First-principles data

With r2SCAN+rVV10, we obtain for the (001) surface of CaZnF4 (I41/a) an E_surf of 0.7 J/m2.
With r2SCAN, we obtain for the (010) face of Zn3MgO4 (Cm) an E_surf of 1.3 J/m2.
With r2SCAN+rVV10, we obtain for the (310) face of Zn5Se4S (I-4) an E_surf of 0.8 J/m2.
Calculations on the (01-12) face of Zn3RuSc2 (R-3m) with r2SCAN yield an E_surf of 1.6 J/m2.
Calculations on the (100) face of skutterudite Ru4BaSb12 with r2SCAN yield an E_surf of 0.9 J/m2.
With r2SCAN+rVV10, we obtain for the (0001) face of Ni2La2Te (P-6m2) (no spin) an E_surf of 1.0 J/m2.
Calculations on the (010) surface of Ca2PtO4 (Pbam) with r2SCAN yield an E_surf of 1.5 J/m2.
Calculations on the (10-14) surface of Mo3N2 (R-3m) with r2SCAN yield an E_surf of 2.8 J/m2.